Computed values

HfTi2N3 in I4/mmm was studied in DFT (PBEsol), where its elastic stiffness coefficient c33 equals 579.4 GPa, its elastic stiffness coefficient c44 equals 144.1 GPa, its ν_VRH equals 0.237, its polycrystalline longitudinal elastic wave velocity v_l equals 7.807 km/s, its transverse wave speed c_T in a polycrystalline solid equals 4.586 km/s and its Debye temperature from elastic constants equals 699.4 K.